Computed values

Formula  Symmetry  Functional  Remark  Result
Rb4SrZnO4  I222  DFT-r2SCAN  -  theoretical least direct gap 2.37 eV
NaCaTi₂VSiO₁₀  No. 5  r²SCAN, of the electrons alone, at long wavelengths  -  refractive index 2.087; birefringence 0.209
LiMgPd₂Sb₂  No. 122  DFT-r2SCAN  -  least plasma energy over polarisations 6.25 eV; share of sunlight that a flat surface absorbs 25 %; plasmonic quality −ε1/ε2 at 633 nm 4.38; reflectance at 633 nm 87 %; transmittance of daylight through a film 10 nm thick 78 %
neodymium orthotantalate  No. 4  DFT-r2SCAN  without LO-TO splitting  top optical phonon 885 cm-1
LaOsN₂  No. 123  DFT-r2SCAN  -  density 10.35 g/cm³; energy above competing phases -55 meV/atom; cohesive energy 6.29 eV/atom; states at Fermi level 0.31 per eV per atom
K₂Sr₂Hg  No. 139  DFT-r2SCAN  -  density 2.99 g/cm³; cohesive energy 1.35 eV/atom; states at Fermi level 0.723 per eV per atom
Cs₂LiLaI₆  No. 14  r²SCAN+rVV10  -  theoretical band gap 3.6 eV
Pb2SiSe4  Pnma  r²SCAN+rVV10  without LO-TO splitting  top optical phonon 453 cm-1
KNaAl2O4  I-4  DFT-r2SCAN  -  volume 13 Å³/atom
hafnium(IV) selenide  No. 166  HSE06+D3  -  energy of formation -1.5 eV/atom
CaCdIn₂  No. 123  DFT-r2SCAN  -  net moment 0.0 μB/atom
CsNb₉Se₁₈  No. 164  DFT-r2SCAN  -  theoretical band gap 0.0 eV